compound; space group; system; expt.; theory; result
W2S3Se; P-3m1, no. 164; ordering with P-3m1 symmetry, 20% of pairs unlike; -; PBE+D3(BJ); "mass per unit volume 8.349 g/cm^3; average nearest-neighbor distance ⟨d_NN⟩ 2.430 Å; a-axis lattice constant 3.184 Å; cell length c 24.60 Å"
Pd2Ge; P63/mmc; -; Pd2Ge (Fe2P type, P-62m): density 10.69 g/cm³ (X-ray density); DFT-PBEsol; "mass per unit volume 10.81 g/cm^3; average nearest-neighbor distance ⟨d_NN⟩ 2.569 Å; a-axis lattice constant 4.264 Å; cell length c 5.569 Å; mean radius of the first coordination shell around the palladium site 2.777 Å"
half-Heusler ErNiSb; F-43m; -; a = 6.247 Å (half-Heusler, MgAgAs type); DFT-PBEsol; "mass per unit volume 9.427 g/cm^3; average nearest-neighbor distance ⟨d_NN⟩ 2.710 Å; a-axis lattice constant 6.257 Å; Er-site bond length averaged over the 4 nearest neighbours 2.710 Å"
Pb3ZrO5; I4/mcm, no. 140; -; -; DFT-PBEsol; "mass per unit volume 9.106 g/cm^3; average nearest-neighbor distance ⟨d_NN⟩ 2.199 Å; a-axis lattice constant 6.925 Å; cell length c 12.06 Å; Zr-site bond length averaged over the 4 nearest neighbours 1.958 Å"
MoVS4; P-6m2, no. 187; -; -; rev-vdW-DF2; "mass per unit volume 4.366 g/cm^3; average nearest-neighbor distance ⟨d_NN⟩ 2.379 Å; a-axis lattice constant 3.164 Å; cell length c 12.07 Å; S-site bond length averaged over the 3 nearest neighbours 2.379 Å"
WPCl; P-6m2, no. 187; -; -; PBE+D3(BJ); "mass per unit volume 8.204 g/cm^3; average nearest-neighbor distance ⟨d_NN⟩ 2.503 Å; a-axis lattice constant 3.009 Å; cell length c 12.92 Å; Cl-site bond length averaged over the 3 nearest neighbours 2.523 Å"
TaFe2B4; Immm, no. 71; -; -; DFT-PBEsol; "mass per unit volume 9.512 g/cm^3; average nearest-neighbor distance ⟨d_NN⟩ 1.932 Å; a-axis lattice constant 2.986 Å; cell length b 3.142 Å; cell length c 12.50 Å; Ta-site bond length averaged over the 12 nearest neighbours 2.395 Å"
Sc2In2BN5; Cm, no. 8; -; -; DFT-PBEsol; "mass per unit volume 5.540 g/cm^3; average nearest-neighbor distance ⟨d_NN⟩ 1.925 Å; a-axis lattice constant 12.06 Å; cell length b 3.100 Å; cell length c 8.556 Å; lattice parameter β (conventional cell) 131.3 °"